First-principles data

DD-RSH-CAM predicts that a Ta dopant on a B site (Ta(B)) in hexagonal boron nitride (remark: spin-orbit coupling matters here, and is left out; less sure for a partly filled d or f shell) has an ε(−1/−2) − E_v of 5.98 eV and an E_c − ε(−1/−2) of 0.75 eV. dielectric-dependent range-separated hybrid r²SCAN gives interstitial W inside the layer in free-standing monolayer WS2 (2H) under 2% biaxial compression (remark: the same atoms are lower as another defect; such values missed their lab check) an ε(+1/0) − E_v of 0.58 eV, an E_c − ε(+1/0) of 2.54 eV, a position of the +1/0 defect transition level relative to E_vac of -5.78 eV, an ε(0/−1) − E_v of 2.84 eV, an E_c − ε(0/−1) of 0.28 eV and a position of the 0/-1 defect transition level relative to E_vac of -3.52 eV. DFT-HSE06 gives a vacancy–vacancy defect pair (Vac(Ga)–Vac(As)) in CuAu-I ordered InGaAs2 in P-4m2, #115 (chemically ordered alloy, most stable configuration at every charge state) (remark: not checked against measurements) an ε(0/−2) − E_v of 0.45 eV, a pressure derivative of the (0/-2) level position above the valence-band maximum of -93 meV/GPa and a ∂(E_CBM − ε(0/-2))/∂P of 197 meV/GPa. DFT-HSE06 gives Bi_Ga in free-standing monolayer GaS (remark: such values missed their lab check) an ε(0/−1) − E_v of 2.87 eV, an E_c − ε(0/−1) of 0.37 eV, a position of the 0/-1 defect transition level relative to E_vac of -3.91 eV, an ε(−1/−2) − E_v of 3.50 eV, an E_c − ε(−1/−2) of -0.26 eV and a position of the -1/-2 defect transition level relative to E_vac of -3.28 eV.